DFT results

| crystal | space group | method | result |
|---|---|---|---|
| Pt5GaAs | P4/mmm | r²SCAN | mean atomic volume 16 Å³/atom |
| Ni₁₆Fe₇B₆ | F4̄3m, cubic | r²SCAN | net magnetization 0.8 μB/atom |